| Crystal | Space group | Functional | Plasma frequency [eV] | Root mean square (RMS) electron velocity on the Fermi surface [×10⁵ m/s] | Resistivity–mean free path product (ρλ) [×10⁻¹⁶ Ω m²] | Lowest plasma frequency ω_p [eV] | Plasma frequency along the direction where it is highest [eV] | ρ × λ (best axis) [×10⁻¹⁶ Ω m²] |
|---|---|---|---|---|---|---|---|---|
| Zr2AgGa2 | P4/mbm | DFT (r2SCAN) | 2.71 | 3.15 | 22.4 | 2.39 | 3.25 | 15.3 |
| CaLa2Rh4Sn3 intermetallic | P-4m2, #115 | DFT (r2SCAN) | 2.98 | 3.37 | 20.1 | 2.26 | 3.29 | 16.6 |